Compound	Case	Functional	Result
the first transition state in the aqueous oxidation of the Ga-As bond of Ga(OH)2(H2O)-AsH2 (a cluster model of GaAs) by H2O2	1 further explicit water, etchant at 1 mol/L, multistep oxidation; at this point: Ga-O forms and Ga-O breaks	B3LYP-D4/C-PCM	d(Ga–As) for the bond to the leaving group 2.413 Å; magnitude of the imaginary wavenumber 88 cm⁻¹; Ga-O distance (forming bond) 2.189 Å; angle between the incoming and leaving groups at the reaction center 104 deg
second reaction intermediate (IM2) in the aqueous-phase Ga–As scission of the GaAs model cluster Ga(OH)<sub>2</sub>(H<sub>2</sub>O)-AsH<sub>2</sub> by HF	6 further explicit waters, etchant at 1 mol/L, a path on which the metal first binds the new group; at this point: with the bond whole and a new group other than water on the metal	B3LYP-D4/C-PCM	d(Ga–As) for the bond to the leaving group 2.799 Å; gallium–fluorine distance in the new bond 1.859 Å; angle between the newly formed bond and the leaving-group bond 83 deg